PtCo2Ni intermetallic (P4/mmm, No. 123) | WC | magnetic moment: 1.17 μB per atom